Computed values

* Ba3CoO5 (#130): HSE06 calculated band gap Eg 2.16 eV